Simulation summary

Within Stillinger-Weber (force field), Cd₄ZnSeTe₄ (R3m) is found to have a bulk modulus of 47 GPa.

Cu₂HfSTe₂ (C2/m) was studied in PET-OMat-S (machine-learned potential), where its bulk modulus equals 45 GPa.

ScZr₂N₃ (P3̄m1) was studied in r2SCAN, where its bulk modulus equals 245 GPa.

AlTiPt₆ (P4/mmm) was studied in EAM (force field), where its bulk modulus equals 233 GPa.